Calculated properties

GaInAsSb (space group C2/m) was studied in SCAN, where its density of electronic states g(E) within roughly 0.2 eV on either side of the Fermi level equals 0.362 states/eV per atom.
Within PBEsol, FeMnNi6 (space group P4/mmm) (biaxial ε∥ = -0.5%, (001) plane) is found to have a density of electronic states g(E) within roughly 0.2 eV on either side of the Fermi level of 0.783 states/eV per atom, a spin polarization near EF of -30.30 %, a maximum local spin moment of 3.218 Bohr magnetons, a ΔE vs. the undeformed cell of 0.532 meV per atom and a direction-averaged in-plane stress σip (positive for tension) of -1.446 GPa.
Within r2SCAN, WSiC2 (space group R3m) is found to have a density of electronic states g(E) within roughly 0.2 eV on either side of the Fermi level of 0.392 states/eV per atom and a mean Fermi velocity ⟨vF⟩ of 3.424 10⁵ m/s.
alpha-tin was studied in MS2 (remark: doubtful), where its density of electronic states g(E) within roughly 0.2 eV on either side of the Fermi level equals 0.037 states/eV per atom.
Fe2Ni2Pd3Pt (space group Amm2) was studied in PBE, where its density of electronic states g(E) within roughly 0.2 eV on either side of the Fermi level equals 0.739 states/eV per atom, its spin polarization near EF equals -60.06 % and its maximum local spin moment equals 3.231 Bohr magnetons.
GeHfRh (space group P-62m) (P = 6 GPa) was studied in PBE, where its density of electronic states g(E) within roughly 0.2 eV on either side of the Fermi level equals 0.632 states/eV per atom.
Within PBEsol, Co2HfPt2 (space group I4/mmm) is found to have a density of electronic states g(E) within roughly 0.2 eV on either side of the Fermi level of 0.851 states/eV per atom, a spin polarization near EF of -48.22 % and a maximum local spin moment of 1.646 Bohr magnetons.
Within PBE, O4VW (space group Cmmm) is found to have a density of electronic states g(E) within roughly 0.2 eV on either side of the Fermi level of 0.444 states/eV per atom, a spin polarization near EF of 60.09 % and a maximum local spin moment of 1.679 Bohr magnetons.
Within PBEsol, CTaZr (space group R3m) (at the lattice parameters of TiTaC) is found to have a density of electronic states g(E) within roughly 0.2 eV on either side of the Fermi level of 0.585 states/eV per atom and a mean Fermi velocity ⟨vF⟩ of 4.330 10⁵ m/s.
L12 NbZn3 (space group Pm-3m) was studied in r2SCAN, where its density of electronic states g(E) within roughly 0.2 eV on either side of the Fermi level equals 0.321 states/eV per atom and its mean Fermi velocity ⟨vF⟩ equals 5.804 10⁵ m/s.
Within LDA, Al3As3In2N2 (space group R3m) (P = 2 GPa) is found to have a density of electronic states g(E) within roughly 0.2 eV on either side of the Fermi level of 0.073 states/eV per atom.
lanthanum hexaboride (LaB6) (space group Pm-3m) (+1.5% strain along the [001] axis, no transverse cell relaxation) was studied in optB88-vdW, where its density of electronic states g(E) within roughly 0.2 eV on either side of the Fermi level equals 0.123 states/eV per atom, its ΔE vs. the undeformed cell equals 3.239 meV per atom and its σ (uniaxial, tension positive) equals 6.615 GPa.